| Formula | Space group | Case | Functional | Remark | Specific surface energy [J/m^2] | expt. |
|---|---|---|---|---|---|---|
| Al2O3 | R3m | (11-20) surface plane, 4.5 Å thick film | MACE-MPA-0 (machine-learned potential) | - | 1.35 | Al2O3 (phase not stated): mean surface energy = 0.905 J/m² (polycrystal) |
| Ta2NbN3 | P-62m | (10-10) surface plane, 18.0 Å thick film | PET-OMat-S (machine-learned potential) | - | 2.81 | - |
| CaC2-II | C2/c | (010) surface, 6.1 Å film | DFT-PBEsol | - | 0.96 | - |
| FeB | Cmcm | (001) surface plane, 7.4 Å thick film | PET-OMat-S (machine-learned potential) | - | 3.03 | - |
| ordered Si1.5Ge0.5C | Imm2 | (100) surface plane, 6.4 Å thick film | DFT-r2SCAN | doubtful: it includes the strain energy of another functional's geometry | 1.55 | - |
| zinc-blende AlP | F-43m | (110) surface, 7.8 Å film | DFT-PBE | - | 0.88 | - |
| CrSi2 | P6_422 | (0001) surface plane, 6.3 Å thick film | DFT-r2SCAN | - | 2.01 | - |
| NiAs-type CrTe | P63/mmc | (10-10) surface, 10.7 Å film | DFT-PBE | - | 0.42 | - |
| C40 TaSi2 | P6422 | (0001) surface, 8.8 Å film | PET-OMAD-S (machine-learned potential) | - | 2.27 | - |
| hexagonal CdSe | - | (10-10) surface plane, 11.4 Å thick film | DFT (LDA) | doubtful: it includes the strain energy of another functional's geometry | 0.44 | - |
| rutile TiO2 | P42/mnm | (100) surface, 9.2 Å film | DFT-r2SCAN | doubtful: it includes the strain energy of another functional's geometry | 0.96 | TiO2 (rutile, P42/mnm): mean surface energy = 2.2 J/m² (anhydrous surface) |
| FeCo2 | I4/mmm | (001) surface plane, 21.3 Å thick film | EAM (force field) | - | 2.00 | - |
| SrCaSTe | R3m | (11-20) surface, 4.4 Å film | PET-OMAD-S (machine-learned potential) | - | 0.56 | - |
| PtNiSi2 | Pmc2_1 | (010) surface plane, 5.8 Å thick film | DFT-PBEsol | - | 2.29 | - |
| BaPtSi3 | I4mm | (100) surface plane, 8.8 Å thick film | DFT-r2SCAN | doubtful: it includes the strain energy of another functional's geometry | 0.84 | - |
| TaNbAsP | Imm2 | (010) surface, 6.8 Å film | DFT-PBE | doubtful: it includes the strain energy of another functional's geometry | 2.41 | - |